DFT results

Within r²SCAN+rVV10, tetragonal LiHf3Re2 (P4/nmm) is found to have a work of adhesion to a (0001) sapphire substrate from r2SCAN with rVV10 dispersion of 2.18 J/m². Zr5Te4 (I4/m) (partner: sapphire(0001)) was studied in r²SCAN+rVV10, where its work of adhesion to a (0001) sapphire substrate from r2SCAN with rVV10 dispersion equals 0.91 J/m², its wetting ratio on sapphire(0001) (r2SCAN+rVV10) equals 0.67 and its r2SCAN+rVV10 interface energy with α-Al₂O₃(0001) equals 1.90 J/m².